1. NaMoF6 (sodium molybdenum fluoride) (space group Fm-3m): r2SCAN meta-GGA energy of formation -2.84 eV/atom
2. Y2VO4(PO4) (space group I-4m2): r²SCAN+U energy of formation -3.30 eV/atom
3. YGaI (yttrium gallium iodide) (space group P-3m1): r²SCAN+D4 energy of formation -1.22 eV/atom
4. titanium tribromide (TiBr3) (space group P-1): GGA-PBE energy of formation -1.23 eV/atom; vs experiment: TiBr3 (phase not stated): formation enthalpy -548.5 kJ/mol (298 K)
5. Rb2LiFeF6 (space group P4/mmm): r²SCAN+U energy of formation -2.94 eV/atom
6. gallium selenide (GaSe) (space group P63mc): GGA-PBE energy of formation -0.59 eV/atom; vs experiment: GaSe (phase not stated): formation enthalpy -38 kcal/mol (298 K)
7. Cd2(OH)4·3H2O (space group C2): r²SCAN+D3 energy of formation -1.11 eV/atom
8. lithium chromate (Li2CrO4) (space group Pmn21): GGA-PBE energy of formation -2.05 eV/atom; vs experiment: Li2CrO4 (R-3): formation enthalpy -331.9 kcal/mol (298 K)
9. KBe4F9 (potassium beryllium fluoride) (space group P-6c2): r²SCAN0 energy of formation -3.51 eV/atom
10. nickel gallium sulfide (NiGa2S4) (space group P-3m1): r²SCAN+rVV10 energy of formation -0.75 eV/atom
11. FGdO6U2 (space group Aem2): r2SCAN meta-GGA energy of formation -3.67 eV/atom
12. Cs3W2Cl9 (cesium tungsten chloride) (space group R3m): r²SCAN+U+rVV10 energy of formation -1.69 eV/atom; vs experiment: Cs3W2Cl9 (phase not stated): formation enthalpy -2507 kJ/mol (298 K, combustion and solution calorimetry)
13. K3NbSe4 (potassium niobium selenide) (space group I-43m): GGA-PBE energy of formation -1.11 eV/atom
14. Zr6Ta2Mo2C9 (zirconium tantalum molybdenum carbide) (space group R-3m): r2SCAN meta-GGA energy of formation -0.79 eV/atom
15. U2PS (space group C2/c): r2SCAN meta-GGA energy of formation -1.58 eV/atom
16. Li3Ni2RhO6 (lithium nickel rhodium oxide) (space group C2): r²SCAN+U energy of formation -1.53 eV/atom